First-principles data

Q: What does SevenNet-l3i5 (machine-learned potential) give for Ga4P2SbAs (space group I-4)?
A: The V/N is 23.5 Å^3/atom.